DFT results

hexafluorobutadiene adsorbed on Si(100)-(2×1), with one H on each dimer atom, coverage 0.85 per nm², intact by r²SCAN+rVV10 (remark: at best metastable, as a reacted form is lower in r2SCAN+rVV10) -> minimum nonbonded C(ads)···H(surf) distance 2.73 angstrom
C5Me5H adsorbed on hydroxylated α-Al2O3(0001), with 15.3 bridging OH per nm², intact molecule, surface coverage 0.73 nm^-2 by r²SCAN+rVV10 -> minimum nonbonded C(ads)···H(surf) distance 2.39 angstrom
C2H4 adsorbed on α-cristobalite SiO2(101) with 4.9 Si-CH3 per nm², coverage 0.61 per nm², intact by r²SCAN+rVV10 -> minimum nonbonded C(ads)···H(surf) distance 2.71 angstrom, largest change in C-H bond length on adsorption 0.003 angstrom, largest change in C–C bond distance upon adsorption 0.000 angstrom